Calculated properties

compound & symmetry & theory & remark & energy of mixing from Cs2Te and Rb2Te in the Pnma structure [meV/atom] \\
\hline
Rb$_3$Cs$_5$Te$_4$ & Pm, #6 & SCAN+rVV10 & - & 0.245 \\
Rb$_7$CsTe$_4$ & Pm, #6 & r2SCAN+D3(BJ) & doubtful: it includes the strain energy of another functional's geometry & 10.06 \\